When the reaction O-H* + Hf(NEtMe)4 → O-Hf(NEtMe)3* + HNEtMe (Hf(NEtMe)4 = tetrakis(ethylmethylamido)hafnium) at a full inhibitor layer of acetylacetone (enol) (bound by Hacac + OH* → C5H7O2* + H2O; 3.3 per nm²) on a-HfO$_{2}$ (6.7 OH/nm²) (1.19 nm² cell, gas at 10 Pa) is calculated with transition-state theory on HSE06-D3(BJ)//r²SCAN+rVV10 (remark: not checked against measurements; a surface atom is drawn up, over an unknown barrier; an unconfirmed saddle; crowded by its periodic images; one patch of a glass that a learned potential made; with estimated vibrations), the activation energy of the reaction from the adsorbed state, from the local Arrhenius slope at 250 °C is 2.07 eV and the common logarithm of the forward reaction rate coefficient (per second, from the adsorbed state) at 250 °C is -10.5. We ran harmonic transition-state theory on r²SCAN+rVV10//rev-vdW-DF2 on the reaction Rh(C2H4)2(Cp)* → Rh(C2H4)(Cp)* + C2H4* on Rh(111) precovered with 10.2 O per nm² (1.57 nm² cell) (remark: the same calculation in rev-vdW-DF2 missed its lab check on clean surfaces' barriers; includes a transfer of charge that depends on the cell, and is probably overstated; the slab's lower magnetic state isn't used; may be too fast, as any rise to the separated fragments isn't counted) and found that its 200 °C forward rate constant, log10(k/s⁻¹) is 8.9, its 300 °C forward rate constant, log10(k/s⁻¹) is 9.7 and its 400 °C forward rate constant, log10(k/s⁻¹) is 10.3.